| Crystal | Symmetry | Theory | DOS at the Fermi level [per eV per atom] |
|---|---|---|---|
| NiRhIr2 | #25 | r²SCAN | 0.96 |
| Ba4YMn3O12 | #166 | r2SCAN+U | 0.55 |
| SrLaRh | #156 | r2SCAN+rVV10 | 0.37 |
| LaYPt4Sn2 | #187 | r²SCAN | 0.47 |